formula	space group	case	method	remark	result
TlGaSeTe	P-6m2	Sb substituting for Te, 1 in 8	PBE+D3(BJ)	-	energy of substitution 1.0 eV
As1 Ga3 Sb2	#156	-	PET-MAD-S 1.6 (machine-learned potential)	-	formation energy from the elements -0.3 eV/atom
CrFeB8	P2/m	(110) surface, 9.9 Å film	DFT (PBE)	doubtful	DOS near EF (about ±0.2 eV) 0.278 states/eV per atom
O5 Ta2	#59	(0 1 0) face, 19.7 Å thick film	DFT (PBE)	-	ionization energy 5.6 eV